DFT results

r2SCAN meta-GGA gives the (11-20) surface of Fe5Si in P-3m1 a surface energy γ of 2.27 J/m².

r2SCAN meta-GGA predicts that the Al$_3$RhCa$_2$ (11$\bar{2}$0) surface in P6$_3$/mmc has a surface energy γ of 1.11 J/m².

r2SCAN meta-GGA predicts that the GaPt$_2$Mg$_2$ (112) surface in Immm has a surface energy γ of 1.15 J/m².

r2SCAN meta-GGA gives the (30-31) surface of WRh3 in P63/mmc a surface energy γ of 2.82 J/m².

r2SCAN meta-GGA predicts that the (102) surface of Ti3Mo3B4 in Amm2 has a surface energy γ of 3.31 J/m².

r2SCAN meta-GGA gives the (10-1) surface of Sr14Nb6O29 in P1 (remark: perhaps lowered by a distortion) a surface energy γ of 0.91 J/m².

r2SCAN meta-GGA predicts that the Ga$_3$ZrY (151) surface in Cmcm has a surface energy γ of 1.44 J/m².

r2SCAN meta-GGA gives the YKSiS$_4$ (012) surface in P2$_1$ a surface energy γ of 0.29 J/m².

r2SCAN meta-GGA gives the Ti$_5$N$_2$ (11$\bar{1}$) surface in C2/c a surface energy γ of 2.40 J/m².

r2SCAN meta-GGA predicts that the W$_4$Nb$_3$La$_7$O$_{30}$ (01$\bar{2}$) surface in P$\bar{1}$ has a surface energy γ of 0.60 J/m².

r2SCAN meta-GGA predicts that the CdCaSi$_2$P$_4$ (100) surface in I$\bar{4}$ has a surface energy γ of 0.82 J/m².

r2SCAN meta-GGA predicts that the IrNbGe (112) surface in Pnma has a surface energy γ of 1.90 J/m².

r2SCAN meta-GGA gives the Ir$_2$HfMg (110) surface in Fm$\bar{3}$m a surface energy γ of 2.32 J/m².

r2SCAN meta-GGA predicts that the IrEuSi$_3$ (101) surface in I4mm has a surface energy γ of 1.37 J/m².

r2SCAN meta-GGA predicts that the (112) face of ErNiAl4 in Cmcm, #63 (no spin) has a surface energy γ of 1.42 J/m².

r2SCAN meta-GGA gives the Zr$_5$Si$_3$ (112) surface in I4/mcm a surface energy γ of 1.92 J/m².

r2SCAN meta-GGA gives the AgGaSe$_2$O$_8$ (112) surface in C2/m a surface energy γ of 0.36 J/m².

r2SCAN meta-GGA predicts that the orthorhombic perovskite InPrO$_3$ (100) surface has a surface energy γ of 1.26 J/m².

r2SCAN meta-GGA gives the (112) surface of BaPd5P3 in Cmcm a surface energy γ of 0.95 J/m².

r2SCAN meta-GGA gives the (001) surface of ThRe2Al10 in Cmcm a surface energy γ of 1.54 J/m².

r2SCAN meta-GGA gives the Au$_4$Pd$_2$Sr (312) surface in I4/mmm a surface energy γ of 1.04 J/m².

r2SCAN meta-GGA predicts that the Al$_3$Cu$_7$Pr$_2$ (001) surface in P2/m has a surface energy γ of 1.35 J/m².

r2SCAN meta-GGA gives the (013) surface of Ho3Fe4Ge4 in Immm a surface energy γ of 1.48 J/m².

r2SCAN meta-GGA gives the (100) surface of Hf5Rh2In4 in Pbam a surface energy γ of 1.62 J/m².

r²SCAN+rVV10 predicts that the orthorhombic ZnSiN$_2$ (210) surface in Pna2$_1$ (remark: may be polar) has a surface energy γ of 2.56 J/m².

r²SCAN+rVV10 gives the In$_2$SiTe (110) surface in I$\bar{4}$2d a surface energy γ of 0.64 J/m².

r2SCAN meta-GGA gives the (101) surface of K5Li3Ti8O8(AsO4)8 in P1 (remark: may be polar) a surface energy γ of 0.95 J/m².

r²SCAN+rVV10 predicts that the Sn$_2$InS$_4$ (10$\bar{1}$) surface in C2/m has a surface energy γ of 0.18 J/m².

r²SCAN+U predicts that the (001) surface of Mo2O4(P2O7) in Pnma has a surface energy γ of 0.18 J/m².

r²SCAN+U gives the Rh$_2$BeO$_4$ (211) surface in Pnma (remark: may be polar) a surface energy γ of 2.10 J/m².

r²SCAN+rVV10 predicts that the cubic AlSb (331) surface (remark: may be polar) has a surface energy γ of 0.98 J/m².

r²SCAN+rVV10 predicts that the PdNa$_2$O$_2$ (010) surface in Cmc2$_1$ has a surface energy γ of 1.21 J/m².